Calculated properties

1. CdFeO2 (P4/mmm), on the lattice of MgCdO2: PBEsol mean NN distance 2.262 Å, average Fe-site bond length (6 nearest neighbors) 2.263 Å
2. molybdenum mononitride (P6$_{3}$/mmc), applied [11$\bar{2}$0]–[1$\bar{1}$00] shear of +4.5%: PBE mean NN distance 2.151 Å, shortest N–neighbor distance in the first coordination shell 2.133 Å, longest N–neighbour distance in the first coordination sphere 2.223 Å
3. SnGeSi (Cm), +2.4% biaxial strain in the (100) plane, other dimensions held: PBE mean NN distance 2.553 Å, shortest Sn–neighbor distance in the first coordination shell 2.616 Å, longest Sn–neighbour distance in the first coordination sphere 2.829 Å
4. La$_{8}$Te (P$\bar{6}$2m), applied [11$\bar{2}$0]–[1$\bar{1}$00] shear of +1.5%: PBEsol mean NN distance 3.371 Å, shortest Te–neighbor distance in the first coordination shell 3.221 Å, longest Te–neighbour distance in the first coordination sphere 3.828 Å
5. BaCaTiZrO$_{6}$ (F$\bar{4}$3m), with the lattice vectors of SrCaTiZrO$_{6}$: r2SCAN mean NN distance 2.134 Å, average Ba-site bond length (12 nearest neighbors) 2.834 Å
6. ZnAl (R$\bar{3}$m), with the lattice vectors of CdAl: PBE mean NN distance 2.943 Å, average Zn-site bond length (12 nearest neighbors) 3.060 Å
7. Ru$_{2}$CoCuAl$_{2}$ (P4/mmm), with the lattice vectors of Ru$_{2}$IrCuAl$_{2}$: PBE mean NN distance 2.581 Å, average Co-site bond length (8 nearest neighbors) 2.555 Å
8. HfTiSi$_{2}$O$_{8}$ (I$\bar{4}$m2), with the lattice vectors of HfZrSi$_{2}$O$_{8}$: PBE mean NN distance 1.735 Å, average Ti-site bond length (8 nearest neighbors) 2.180 Å